First-principles data

In2Ge2O7 (Fd-3m); DFT (r2SCAN); E_form -1.88 eV atom⁻¹
Ti2O3 (Pbcn); WC (remark: doubtful: it includes the strain energy of another functional's geometry); E_form -3.03 eV atom⁻¹; vs experiment: Ti2O3 (R-3c): formation enthalpy -1518 kJ/mol
Hg2AgBSe4 (I-4); DFT (r2SCAN); E_form -0.18 eV atom⁻¹
ZrHfSSe3 (Cm), 2D form, 1 ML; mBEEF (remark: doubtful: it includes the strain energy of another functional's geometry); E_form -1.49 eV atom⁻¹